DFT results

| compound | system | method | remark | result |
|---|---|---|---|---|
| amorphous Al2O3 with 7.2 OH per 100 Å² of surface | reaction O-H* + MoO2Cl2 → O-MoO2Cl* + HCl at a full inhibitor layer of dichlorodimethylsilane (bound by SiMe2Cl2 + H* → SiC2H6Cl* + HCl; 3.6 per nm²), in-plane cell area 1.11 nm², pressure of the gas 10 Pa | transition-state theory on HSE06-D3(BJ)//r2SCAN+rVV10 | not checked against measurements; one patch of a glass that a learned potential made; the slab has a lower form; with estimated vibrations | base-10 logarithm of the per-site net rate in s⁻¹ at 250 °C, assuming no competing reactions -20.2; base-10 logarithm of the per-site net rate in s⁻¹ at 400 °C, assuming no competing reactions -15.8; base-10 logarithm of the per-site net rate in s⁻¹ at 550 °C, assuming no competing reactions -12.9 |
| W(110) (clean surface) | reaction Mo(CO)6 → Mo(CO)5* + CO* at a full inhibitor layer of bis(dimethylamino)dimethylsilane (bound by SiMe2(NMe2)2 → SiC4H12N* + C2H6N*; 1.3 per nm²), less one molecule per cell,, in-plane cell area 1.48 nm², pressure of the gas 10 Pa | transition-state theory on rev-vdW-DF2//r2SCAN+rVV10 | not checked against measurements; an unconfirmed saddle; with estimated vibrations | base-10 logarithm of the per-site net rate in s⁻¹ at 150 °C, assuming no competing reactions 4.2; base-10 logarithm of the per-site net rate in s⁻¹ at 250 °C, assuming no competing reactions 4.0; base-10 logarithm of the per-site net rate in s⁻¹ at 350 °C, assuming no competing reactions 3.6 |
| a-SiO2 with a Si-CH3 coverage of 4.1 nm⁻² | reaction C-H* + RuO4 → C-(RuO4·H)*, in-plane cell area 1.45 nm², pressure of the gas 10 Pa | transition-state theory on optB88-vdW//r2SCAN+rVV10 | r2SCAN+rVV10 missed its lab check on sticking probabilities; a lower, reacted state exists; may include the release of crowding strain; one patch of a glass that a learned potential made; the product can fall back, so it assumes a further step that takes 1 s; the slab may have a lower form | base-10 logarithm of the per-site net rate in s⁻¹ at 150 °C, assuming no competing reactions -8.4; base-10 logarithm of the per-site net rate in s⁻¹ at 250 °C, assuming no competing reactions -6.7; base-10 logarithm of the per-site net rate in s⁻¹ at 350 °C, assuming no competing reactions -5.9; base-10 logarithm of the per-site net rate in s⁻¹ at 450 °C, assuming no competing reactions -6.5 |
| amorphous Si3N4, surface groups: 4.3 NH2/nm² + 4.3 NH/nm² | reaction HfI4 → HfI3* + I*, in-plane cell area 1.16 nm², pressure of the gas 10 Pa | transition-state theory on r2SCAN+rVV10 | this method missed its lab check on sticking probabilities; includes a surface proton's move; its edge-sharing tetrahedra may be unusually reactive; one patch of a glass that a learned potential made; the product can fall back, so it assumes a further step that takes 1 s; the saddle may be that of another motion; the slab has a lower form; with estimated vibrations | base-10 logarithm of the per-site net rate in s⁻¹ at 150 °C, assuming no competing reactions -9.3; base-10 logarithm of the per-site net rate in s⁻¹ at 250 °C, assuming no competing reactions -5.3; base-10 logarithm of the per-site net rate in s⁻¹ at 350 °C, assuming no competing reactions -2.6; base-10 logarithm of the per-site net rate in s⁻¹ at 450 °C, assuming no competing reactions -1.9 |
| amorphous HfO2 with 6.7 OH per 100 Å² of surface | reaction C3H9OSi* + H2O → C3H10OSi + OH* at a full inhibitor layer of (diethylamino)trimethylsilane (bound by SiMe3(NEt2) + H* → SiC3H9* + C4H11N; 2.5 per nm²), in-plane cell area 1.19 nm², pressure of the gas 10 Pa | transition-state theory on ωB97M-V//r2SCAN+rVV10 | r2SCAN+rVV10 missed its lab check on layers' densities and losses; one patch of a glass that a learned potential made; the loss may only thin the layer | base-10 logarithm of the per-site net rate in s⁻¹ at 150 °C, assuming no competing reactions 0.1; base-10 logarithm of the per-site net rate in s⁻¹ at 250 °C, assuming no competing reactions 0.2; base-10 logarithm of the per-site net rate in s⁻¹ at 350 °C, assuming no competing reactions 0.3; base-10 logarithm of the per-site net rate in s⁻¹ at 450 °C, assuming no competing reactions 0.4 |
| Mo(110) (clean surface) | reaction HfCl4 → HfCl3* + Cl* at a full inhibitor layer of (dimethylamino)trimethylsilane (bound by SiMe3(NMe2) → SiC5H14N* + ½ H2; 2.0 per nm²), in-plane cell area 1.54 nm², pressure of the gas 10 Pa | transition-state theory on optB88-vdW//r2SCAN+rVV10 | not checked against measurements; from a constrained structure, not a true saddle; other bonds change too; the inhibitors move aside, over an unknown barrier; the rate leaves out the wait in a deeper state, so may be far too fast; the top may be a constrained point on the way into the layer; with estimated vibrations | base-10 logarithm of the per-site net rate in s⁻¹ at 150 °C, assuming no competing reactions 1.4; base-10 logarithm of the per-site net rate in s⁻¹ at 250 °C, assuming no competing reactions 0.5; base-10 logarithm of the per-site net rate in s⁻¹ at 350 °C, assuming no competing reactions -1.5 |
| Ru(0001) (clean surface) | reaction Hf(MeCp)2Me(OMe) → C14H19HfO* + H* (by C-H scission; Hf(MeCp)2Me(OMe) = methoxo(methyl)bis(methylcyclopentadienyl)hafnium) at a full inhibitor layer of aniline (bound by aniline → C6H6N* + ½ H2; 1.9 per nm²), less one molecule per cell,, in-plane cell area 1.57 nm², pressure of the gas 10 Pa | transition-state theory on optB88-vdW//r2SCAN+rVV10 | not checked against measurements; an unconfirmed saddle; assumes that the H is carried off; other bonds change too; with estimated vibrations | base-10 logarithm of the per-site net rate in s⁻¹ at 150 °C, assuming no competing reactions 4.1; base-10 logarithm of the per-site net rate in s⁻¹ at 250 °C, assuming no competing reactions 4.1; base-10 logarithm of the per-site net rate in s⁻¹ at 350 °C, assuming no competing reactions 4.0 |
| bare TiN(100) | reaction [CH3S]* + Ru(tmm)(CO)3 → [CH3S]Ru(tmm)(CO)2* + CO (Ru(tmm)(CO)3 = tricarbonyl(trimethylenemethane)ruthenium) at a full inhibitor layer of methanethiol (bound by MeSH → CH3S* + ½ H2; 6.2 per nm²), less one molecule per cell,, 1.78 nm² cell, gas at 10 Pa | transition-state theory on r2SCAN+rVV10 | not checked against measurements; an unconfirmed saddle; with estimated vibrations | base-10 logarithm of the per-site net rate in s⁻¹ at 150 °C, assuming no competing reactions -20.2; base-10 logarithm of the per-site net rate in s⁻¹ at 250 °C, assuming no competing reactions -16.8; base-10 logarithm of the per-site net rate in s⁻¹ at 350 °C, assuming no competing reactions -14.5 |
| amorphous Ta2O5 with 4.7 OH per nm² | reaction O-H* + MoCl5 → O-MoCl4* + HCl at a full inhibitor layer of butanethiol (bound by BuSH + OH* → C4H9S* + H2O; 3.1 per nm²), less one molecule per cell,, 1.27 nm² cell, gas at 10 Pa | transition-state theory on r2SCAN+rVV10 | not checked against measurements; from a constrained structure, not a true saddle; one patch of a glass that a learned potential made; the products lie above the transition state; the slab has a lower form; with estimated vibrations | base-10 logarithm of the per-site net rate in s⁻¹ at 250 °C, assuming no competing reactions 4.1; base-10 logarithm of the per-site net rate in s⁻¹ at 400 °C, assuming no competing reactions 4.1; base-10 logarithm of the per-site net rate in s⁻¹ at 550 °C, assuming no competing reactions 4.0 |